Calculated properties

An O atom (in MoO2; bonded to Mo, and to Hf of the surface) of the adsorbed product of the step O-H* + O-MoO2Cl* → (O)2MoO2* + HCl (earlier: MoO2Cl2 binds at O-H and loses Cl as HCl) on hydroxylated monoclinic HfO2(-111), with 2.3 terminal OH and 2.3 bridging OH per nm² (coverage 0.76 per nm²) was studied in PBEsol ΔSCF on r²SCAN+rVV10 geometries (remark: not checked against measurements; the product may have lower forms), where its core-level O 1s binding-energy shift (relative to O bonded to Mo in gaseous MoO2Cl2) equals -3.06 eV.
Within PBEsol ΔSCF on r²SCAN+rVV10 geometries, an O atom (bonded to 3 Rh of the surface) of the adsorbed product of the step OMe* → O* + CH3* (earlier: OMe is adsorbed alone) on clean Rh(111) (coverage 1.01 per nm²) (remark: not checked against measurements; the product may have lower forms) is found to have a core-level O 1s binding-energy shift (relative to O bonded to H and C in gaseous MeOH, after adding the adsorbate-free surface's work function) of -3.77 eV.
An O atom (neighbours Ga at 1.86 Å (which has 4 O), In at 2.05 Å (4 O), In at 2.37 Å (6 O); 2.42 Å from the defect) at an O vacancy (charge 0; the missing O was bonded to 2 In and 1 Ga; nearest metals In at 1.6 Å, Ga at 1.6 Å, In at 2.3 Å, In at 3.2 Å and Ga at 3.5 Å) in In-Ga-O in the amorphous phase (In:Ga at. ratio 3:1) was studied in r²SCAN ΔSCF (remark: not checked against measurements; a learned potential made the glass), where its core-level O 1s binding-energy shift (relative to its element's mean in the defect-free film) equals 0.23 eV.
Within r²SCAN ΔSCF on HSE06 geometries, an O atom (bonded to 1 Ga at 1.85 Å, 1 Zn at 2.02 Å and 2 In at 2.25 to 2.27 Å; 2.3 Å from the defect's centre; 3.2 Å into the amorphous InGaZn4O7 from the interface) at a Zn vacancy with added H (charge -1; 1.4 Å into the amorphous InGaZn4O7 from the interface) in a stack of amorphous HfO2/amorphous InGaZn4O7 heterostructure (remark: atoms' shifts narrowly missed their lab check; one small model of the interface; includes a wider rearrangement of the stack; the passivant doesn't stay bonded at the defect) is found to have a core-level O 1s binding-energy shift (relative to the same atom without the defect) of 0.06 eV.